DFT results

[r2SCAN meta-GGA] amorphous In-Zn oxide (In:Zn = 2:1), In atom (bonded to 5 O; 2.67 Å from the defect) at an O vacancy (charge 0; the missing O was bonded to 3 In and 1 Zn; nearest metals In at 1.7 Å, In at 2.2 Å, Zn at 2.3 Å, In at 2.7 Å and Zn at 3.4 Å) (remark: not checked against measurements; a learned potential made the glass; it may ionize in a larger cell; with the core hole its sign may differ): In 1s XPS binding energy shift (initial-state approximation) referenced to the mean of all In sites in the defect-free film = 0.20 eV, initial-state In 1s core-level binding energy shift relative to the same atom in the defect-free structure = 0.05 eV